First-principles data

A Ga atom (bonded to 5 O; 2.76 Å from the defect) at interstitial H (charge -1; as a hydroxyl; nearest metals Ga at 2.6 Å, Ga at 2.6 Å, Ga at 2.7 Å, Ga at 2.8 Å and Ga at 3.0 Å) in a-InGaO (In:Ga = 1:5) was studied in r2SCAN (remark: such values missed their lab check; a learned potential made the glass; metals trap two of the electrons, and in HSE06 such forms are almost never as stable as charge +1; includes a lasting rearrangement of the glass), where its ⁷¹Ga quadrupole coupling constant (C_Q) equals -16.2 MHz and its η (EFG) equals 0.87.
Within LAK on r2SCAN geometries, a Ga atom (with a share of the trapped electrons; neighbours O at 1.80, 1.85 and 1.86 Å; nearest metal In at 2.63 Å; 3.66 Å from the defect) at interstitial H (charge -1; as a hydroxyl; nearest metals In at 2.6 Å, In at 2.6 Å, In at 2.6 Å, Ga at 2.8 Å and In at 2.9 Å) in a-InGaO (In:Ga = 2:1) (remark: such values missed their lab check; a learned potential made the glass; it may ionize in a larger cell; metals trap two of the electrons, and in HSE06 such forms are almost never as stable as charge +1) is found to have a ⁷¹Ga quadrupole coupling constant (C_Q) of 32.6 MHz and a η (EFG) of 0.29.
A Ga atom (bonded to 4 O; 3.06 Å from the defect) at an O vacancy with one H 3.6 Å away (charge -1; as H on metal; the missing O was bonded to 2 Ga and 1 Zn; the metals nearest to the vacant site are Ga at 1.5 Å, Ga at 1.6 Å, Zn at 2.1 Å, Ga at 3.2 Å and Ga at 3.2 Å) in a-GaZnO (Ga:Zn = 2:1) was studied in r2SCAN (remark: such values missed their lab check; a learned potential made the glass; metals trap two of the electrons; includes a lasting rearrangement of the glass), where its ⁷¹Ga quadrupole coupling constant (C_Q) equals 13.9 MHz and its η (EFG) equals 0.60.
Within r2SCAN, a Ga atom (with a share of the trapped electrons; neighbours O at 1.87, 1.89 and 1.95 Å; nearest metal Ga at 2.39 Å; 4.68 Å from the defect) at interstitial H (charge -1; as a hydroxyl; nearest metals Ga at 2.4 Å, Zn at 2.5 Å, Zn at 2.5 Å, Ga at 2.6 Å and Ga at 2.7 Å) in a-GaZnO (Ga:Zn = 5:1) (remark: such values missed their lab check; a learned potential made the glass; metals trap two of the electrons; includes a lasting rearrangement of the glass; the sign means little, as η is near 1) is found to have a ⁷¹Ga quadrupole coupling constant (C_Q) of 20.0 MHz and a η (EFG) of 0.94.
Within LAK on r2SCAN geometries, a Ga atom (bonded to 5 O and 1 H; to 5 O without the defect; 1.80 Å from the defect) at interstitial H (charge -1; as H on metal; nearest metals Zn at 1.7 Å, Ga at 1.8 Å, Zn at 3.1 Å, Zn at 3.2 Å and Ga at 3.2 Å) in a-GaZnO (Ga:Zn = 1:1) (remark: such values missed their lab check; a learned potential made the glass; usually not the lowest form at this charge) is found to have a ⁷¹Ga quadrupole coupling constant (C_Q) of -12.2 MHz.
Within LAK on r2SCAN geometries, a Ga atom (bonded to 4 O; 2.42 Å from the defect) at interstitial H (charge -1; as a hydroxyl; nearest metals Ga at 2.4 Å, Ga at 2.4 Å, Zn at 2.6 Å, Ga at 3.2 Å and Ga at 3.3 Å) in amorphous InGaZnO$_{4}$ cooled from the melt at 3 K/ps (remark: such values missed their lab check; a learned potential made the glass; it may ionize in a larger cell; metals trap two of the electrons, and in HSE06 such forms are almost never as stable as charge +1; the sign means little, as η is near 1) is found to have a ⁷¹Ga quadrupole coupling constant (C_Q) of 15.9 MHz.
Within r2SCAN, a Ga atom (bonded to 4 O; 3.83 Å from the defect) at an O vacancy holding one H (charge -1; as H on metal; the missing O was bonded to 4 In; nearest metals In at 2.0 Å, In at 2.1 Å, In at 2.3 Å, In at 2.4 Å and In at 3.8 Å) in amorphous In-Ga oxide (In:Ga = 1:1) (remark: such values missed their lab check; a learned potential made the glass; it may ionize in a larger cell; metals trap two of the electrons, and in HSE06 such forms are almost never as stable as charge +1) is found to have a ⁷¹Ga quadrupole coupling constant (C_Q) of -23.1 MHz and a η (EFG) of 0.45.
Within HSE06 on r2SCAN geometries, a Ga atom (bonded to 4 O; 2.40 Å from the defect) at interstitial H (charge -1; as a hydroxyl; nearest metals Ga at 2.4 Å, Ga at 2.4 Å, Ga at 2.5 Å, Ga at 2.7 Å and In at 2.9 Å) in a-InGaO (In:Ga = 1:2) (remark: such values missed their lab check; a learned potential made the glass; metals trap two of the electrons, and in HSE06 such forms are almost never as stable as charge +1; includes a lasting rearrangement of the glass; the sign means little, as η is near 1) is found to have a ⁷¹Ga quadrupole coupling constant (C_Q) of -13.8 MHz.
A Ga atom (bonded to 4 O at 1.82 to 1.85 Å) (the lower in coupling of 2 such) in amorphous In-Ga-Zn oxide (In:Ga:Zn = 1:2:1) (defect-free, quenched sample 6) was studied in HSE06 on r2SCAN geometries (remark: such values missed their lab check; a learned potential made the glass), where its ⁷¹Ga quadrupole coupling constant (C_Q) equals 11.3 MHz.
Within HSE06 on r2SCAN geometries, a Ga atom (bonded to 4 O; 2.68 Å from the defect) at interstitial H (charge +1; as a hydroxyl; nearest metals Ga at 2.5 Å, Ga at 2.5 Å, Ga at 2.7 Å, Ga at 2.9 Å and Ga at 3.1 Å) in Ga$_{2}$O$_{3}$ with an amorphous structure (remark: such values missed their lab check; a learned potential made the glass) is found to have a ⁷¹Ga quadrupole coupling constant (C_Q) of -19.3 MHz.
A Ga atom (bonded to 4 O at 1.83 to 1.93 Å) in a-InGaO (In:Ga = 3:1) (melt-quench model no. 6, without defects) was studied in HSE06 on r2SCAN geometries (remark: such values missed their lab check; a learned potential made the glass), where its ⁷¹Ga quadrupole coupling constant (C_Q) equals -12.2 MHz.
Within r2SCAN, a Ga atom (bonded to 4 O at 1.83 to 1.94 Å) in amorphous In-Ga-Zn-O (In:Ga:Zn = 1:4:1) (melt-quench model no. 8, without defects) (remark: such values missed their lab check; a learned potential made the glass) is found to have a ⁷¹Ga quadrupole coupling constant (C_Q) of 13.0 MHz and a η (EFG) of 0.36.
A Ga atom (bonded to 4 O at 1.82 to 1.86 Å) in amorphous In-Ga-Zn-O (In:Ga:Zn = 2:3:1) (melt-quench model no. 3, without defects) was studied in r2SCAN (remark: such values missed their lab check; a learned potential made the glass), where its ⁷¹Ga quadrupole coupling constant (C_Q) equals 10.1 MHz and its η (EFG) equals 0.47.
A Ga atom (bonded to 4 O; 3.95 Å from the defect) at an O vacancy holding one H (charge -1; as H on metal; the missing O was bonded to 1 Ga and 3 Zn; nearest metals Zn at 1.3 Å, Ga at 1.7 Å, Zn at 2.0 Å, Zn at 2.1 Å and Zn at 3.2 Å) in amorphous Ga-Zn oxide (Ga:Zn = 1:2) was studied in LAK on r2SCAN geometries (remark: such values missed their lab check; a learned potential made the glass; it may ionize in a larger cell; metals trap two of the electrons, and in HSE06 such forms are almost never as stable as charge +1), where its ⁷¹Ga quadrupole coupling constant (C_Q) equals 15.8 MHz.